First-principles data

| formula | space group | system | functional | remark | result |
|---|---|---|---|---|---|
| Ta3V | Fm-3m | (110) surface, 6.8 Å film | MACE-MPA-0 (machine-learned potential) | - | E_surf 2.2 J/m^2 |
| cubic TiTaMoRh(110) | F-43m, #216 | film thickness 8.8 Å | r2SCAN+SOC | - | average DOS within approximately ±0.2 eV of the Fermi level 0.646 states/eV per atom |
| monoclinic Au7CuIn2Sb2 | C2/m, #12 | neutral Cu-on-In antisite defect, 24 atoms/cell | r2SCAN meta-GGA | - | average DOS within approximately ±0.4 eV of the Fermi level 0.413 states/eV per atom |
| trigonal RhCo | P3m1, #156 | - | DFT-LDA | - | average DOS within approximately ±0.4 eV of the Fermi level 1.363 states/eV per atom; spin polarisation near the Fermi level -10.46 %; largest single-site spin moment (m_max) 1.766 μB |
| trigonal Y2ZrN3(10-10) | P-3m1, #164 | film thickness 8.7 Å | vdW-DF3-opt2 | doubtful: it includes the strain energy of another functional's geometry | E_surf 2.5 J/m^2 |
| rhombohedral PdSe(11-20) | R3m, #160 | film thickness 15.9 Å | GGA-PBEsol | - | E_surf 0.6 J/m^2 |
| rhombohedral BaOsF6(11-20) | R-3m, #166 | film thickness 11.3 Å | r2SCAN+rVV10 | - | calculated bandgap 0.2 eV |
| orthorhombic MnFe3Zn2Al2 | Fmmm, #69 | - | r2SCAN meta-GGA | - | ΔE_f -0.1 eV atom⁻¹ |